DFT results

At the HSE06 level, C interstitial near the nitrided SiO2/4H-SiC interface on the polar (0001) and (000-1) faces (5.6 Å into the amorphous SiO2 from interface 2, the C face, (000-1), of 4H-SiC against nitrided SiO2, bonded to 2 O + 1 Si at charge +2, bonded to 1 O + 2 Si at charge -2) (remark: one site in one model; includes a wider rearrangement of the stack; not converged with the cell's size; this method missed its lab check) shows a transition level above valence band of 4H-SiC (+2/0) of 1.00 eV, a transition level below conduction band of 4H-SiC (+2/0) of 2.13 eV, a transition level above valence band of amorphous SiO2 (+2/0) of 3.32 eV and a transition level below conduction band of amorphous SiO2 (+2/0) of 4.15 eV.